According to HSE06 ΔSCF on r²SCAN geometries, a Ga atom (neighbours O at 1.83, 1.85 and 1.89 Å; H at 1.61 Å; nearest metal Ga at 2.98 Å; 1.61 Å from the defect) at an O vacancy holding one H (charge +1; as H on metal; the missing O was bonded to 1 In, 2 Ga and 1 Zn; nearest metals Ga at 1.8 Å, In at 2.0 Å, Ga at 2.5 Å, Zn at 2.6 Å and Ga at 3.7 Å) in amorphous 1:2:1 indium-gallium-zinc oxide (remark: not checked against measurements; a learned potential made the glass; without the cell's charged background, about 0.2 eV higher per unit of positive charge) has a core-level Ga 2p binding-energy shift (relative to its element's mean in the defect-free film) of -0.10 eV.